First-principles data

formula & symmetry & theory & result \\
\hline
Mg4NiPtIn2 & P-6m2 & r²SCAN & interband ε2 (0.5 eV) 43; interband ε2 (0.75 eV) 22; interband ε2 (1 eV) 14; interband ε2 (1.25 eV) 12; interband ε2 (1.5 eV) 20; interband ε2 (2 eV) 21 \\
Sr2Ag4In5 & Fmmm & r²SCAN & interband ε2 (0.5 eV) 114; interband ε2 (0.75 eV) 60; interband ε2 (1 eV) 48; interband ε2 (1.25 eV) 28; interband ε2 (1.5 eV) 20; interband ε2 (2 eV) 14 \\
Y2Mg3Zn2 & C2/m & r²SCAN & interband ε2 (3 eV) 7.9; interband ε2 (5 eV) 5.1 \\
Zn4NiY & Pmma & r²SCAN & interband ε2 (3 eV) 14; interband ε2 (5 eV) 7.5 \\
Al2Au3Zr & P63/mmc & r²SCAN & interband ε2 (3 eV) 13; interband ε2 (5 eV) 8.4 \\
Cu2PtMg4 & R-3m & r²SCAN & interband ε2 (0.5 eV) 39; interband ε2 (0.75 eV) 42; interband ε2 (1 eV) 32; interband ε2 (1.25 eV) 28; interband ε2 (1.5 eV) 25; interband ε2 (2 eV) 19 \\
TiAl3-type Pd3In & I4/mmm & r²SCAN & interband ε2 (3 eV) 9.2; interband ε2 (5 eV) 5.0 \\
CoV5 & Cmmm & r²SCAN & interband ε2 (3 eV) 25; interband ε2 (5 eV) 9.2 \\
Cu4YP3 & P4/mmm & r²SCAN & interband ε2 (3 eV) 17; interband ε2 (5 eV) 8.8 \\
IrY5S4 & I4/mmm & r²SCAN & interband ε2 (0.5 eV) 69; interband ε2 (0.75 eV) 32; interband ε2 (1 eV) 18; interband ε2 (1.25 eV) 10; interband ε2 (1.5 eV) 5.3; interband ε2 (2 eV) 4.7 \\
ZnPd15Mg4 & P4/mmm & r²SCAN & interband ε2 (3 eV) 10; interband ε2 (5 eV) 4.5 \\
SrMg2Ga4Al & R-3m & r²SCAN & interband ε2 (0.5 eV) 104; interband ε2 (0.75 eV) 104; interband ε2 (1 eV) 59; interband ε2 (1.25 eV) 40; interband ε2 (1.5 eV) 31; interband ε2 (2 eV) 27 \\